We ran r2SCAN+rVV10 on Si2Cl6/a-SiO2 (dried surface, strained exposed Si, 1.4 free OH nm⁻²) (not dissociated, surface concentration 0.69E14 cm-2) (remark: this method missed its lab check; one small patch, and a learned potential made the glass; the surface is metastable, as it has a lower form; at best metastable, as a reacted form is lower in r2SCAN+rVV10) and found that its energy of adsorption, negative when adsorption is favorable is -0.75 eV.